Na2LaYF8 (I-4m2); r²SCAN; density of states effective mass for electrons 20 mₑ; effective density of states at the conduction band edge at 300 K 2.3e+21 cm⁻³; energy separation to the next conduction band 0.00 eV; effective mass of holes 3.7 mₑ; mh* (DOS) 3.5 mₑ; valence-band effective DOS at 300 K 1.6e+20 cm⁻³